Q: What does r2SCAN meta-GGA give for Ag-site Ir in phi-AgIn2 (substitution level 1/8)?
A: The lattice constant a is 6.850 Å, the lattice constant c is 5.635 Å, the mean distance from the doped site to its 10 nearest neighbours is 2.835 Å and the change in volume per atom is -1.646 %.

Q: What does HSE06 hybrid DFT give for the (110) surface of Pd2Cu in I4/mmm (9.6 Å film)?
A: The work function is 5.01 eV.

Q: What does DFT (PBEsol) give for the (10-10) face of IrRu2Sc3 in No. 164 (thickness t = 7.8 Å)?
A: The calculated band gap is 0.00 eV.

Task: estimate the BLYP result for Zn-site Hg (site 3 of 3) in Ca2SrZn9 in No. 12 (substitution level 1/27).
Answer: density of states within about 0.4 eV of the Fermi level 0.428 states/eV per atom

Q: What does DFT (PBEsol) give for CsCl-type plutonium selenide?
A: The density of states within about 0.4 eV of the Fermi level is 2.273 states/eV per atom, the spin polarisation near the Fermi level is 93.46 % and the largest spin moment on one atom is 5.269 μB.

Q: What does HSE06 hybrid DFT give for a (100) surface slab of PScSr (roughly 10 angstroms thick, using the ordered phase's crystallographic axes, outermost scandium atoms replaced by tin)?
A: The calculated band gap is 0.00 eV.

Task: estimate the DFT (PBEsol) result for the (100) face of Co5MnZn2 in No. 139 (thickness t = 8.0 Å).
Answer: density of states within about 0.2 eV of the Fermi level 1.139 states/eV per atom, spin polarisation near the Fermi level -43.80 % and largest spin moment on one atom 3.310 μB

Task: estimate the r2SCAN+D4 result for a neutral Ga-site vacancy (site 1 of 2) in Al2As7Ga2In3 in No. 1 (28 atoms per supercell, pure elements as reference).
Answer: formation energy 3.88 eV

Task: estimate the DFT (PBEsol) result for Y substituting for La in La2Pd4ZnAl3 in C222 (1 in 8).
Answer: substitution energy 0.01 eV

Q: What does DFT (PBEsol) give for a neutral H interstitial in HfPdSn in P63mc (36-atom cell)?
A: The density of states within about 0.4 eV of the Fermi level is 0.269 states/eV per atom.

Task: estimate the vdW-DF2 result for the (110) face of Ni2PtRh in No. 99 (thickness t = 3.8 Å).
Answer: work function 5.18 eV

Task: estimate the SCAN+rVV10 result for Ga-site Pb (next to 3 As and 1 P) in As3Ga3InP in No. 25 (substitution level 1/12) (remark: doubtful: it includes the strain energy of another functional's geometry).
Answer: substitution energy 1.81 eV

Q: What does r2SCAN meta-GGA give for neutral antisite Sr on the Y sublattice (site 1 of 3) in SrY3Zn4 in No. 123 (32 atoms per supercell, pure elements as reference)?
A: The formation energy is 0.62 eV.

Task: estimate the DFT (PBEsol) result for CuDySi in No. 194.
Answer: density of states within about 0.2 eV of the Fermi level 2.625 states/eV per atom, spin polarisation near the Fermi level -89.74 % and largest spin moment on one atom 4.765 μB

Q: What does r2SCAN+SOC give for the (010) face of RhTa5 in No. 65 (thickness t = 13.6 Å)?
A: The density of states within about 0.2 eV of the Fermi level is 0.906 states/eV per atom.

Task: estimate the PET-OMAD-S (machine-learned potential) result for the (10-11) face of strontium monoxide (SrO) in No. 194 (thickness t = 9.0 Å).
Answer: surface energy 1.02 J/m2

Task: estimate the r2SCAN meta-GGA result for a freestanding sheet of Cl2PtTe in No. 2 (2-layer slab).
Answer: calculated smallest direct gap 1.546 eV

Q: What does DFT-LDA give for AgCo3NbNi in No. 160?
A: The bulk modulus is 238 GPa.

Task: estimate the HSE06 hybrid DFT result for ZrVMoGe2 in Pmc21.
Answer: volume 16.0 Å³/atom

Task: estimate the r2SCAN meta-GGA result for a neutral Se-site vacancy (site 2 of 2) in Pt4SSe2Te5 in No. 156 (36 atoms per supercell, pure elements as reference) (remark: doubtful: it includes the strain energy of another functional's geometry).
Answer: formation energy 1.68 eV

Task: estimate the HSE06 hybrid DFT result for the (10-10) face of Mo4NbRu2Ti in No. 166 (thickness t = 3.8 Å).
Answer: density of states within about 0.2 eV of the Fermi level 0.542 states/eV per atom

Q: What does B3LYP give for Be-site Pt in β-beryllium monoxide (6.25% Pt doping)?
A: The calculated gap between filled and empty levels is 2.424 eV, the net spin moment of the cell is 2 μB and the largest spin moment on one atom is 1.121 μB.

Q: What does r2SCAN meta-GGA give for In substituting for Sb in Zr5Sb3As in P63/mcm (1 in 12)?
A: The substitution energy is 0.31 eV.

Task: estimate the DFT-LDA result for AgAu10Ir in No. 2.
Answer: calculated band gap 0.00 eV

Task: estimate the HSE06 hybrid DFT result for As-site P (next to 2 Al and 2 B) in AlAs2B in No. 115 (substitution level 1/16).
Answer: calculated widest gap near the Fermi level 1.216 eV and calculated gap between filled and empty levels 1.216 eV

Task: estimate the HISS result for the (11-20) face of Co4Ga3Mg in No. 166 (thickness t = 6.1 Å).
Answer: calculated band gap 0.00 eV

Task: estimate the HSE06 hybrid DFT result for a (001) surface slab of InO4Ru (roughly 8 angstroms thick, using the ordered phase's crystallographic axes, outermost oxygen atoms replaced by sulfur).
Answer: calculated band gap 0.00 eV

Q: What does AM05 give for the (010) face of As2CsInMg in No. 12 (thickness t = 4.4 Å)?
A: The calculated smallest direct gap is 1.324 eV.

Task: estimate the HSEsol result for the (001) face of Al6NbTi5 in No. 71 (thickness t = 17.8 Å).
Answer: calculated band gap 0.00 eV

Task: estimate the r2SCAN meta-GGA result for Y substituting for Ba (10-fold site) in Ba4OBr6 in P63mc (1 in 16) (remark: doubtful: two programs disagree under PBEsol).
Answer: largest spin moment on one atom 0.135 μB

Q: What does DFT-LDA give for a neutral Si-site vacancy (site 4 of 5) in Si5Sn7 in No. 6 (24-site supercell)?
A: The calculated gap between filled and empty levels is 0.000 eV.

Q: What does r2SCAN meta-GGA give for HfScZr6 in No. 187?
A: The lattice constant a is 6.497 Å and the lattice constant c is 5.119 Å.